Q: What does DFT (r2SCAN) give for NaZrNSe (Pmmn)?
A: The clamped-ion dielectric permittivity ε(∞) is 6.41.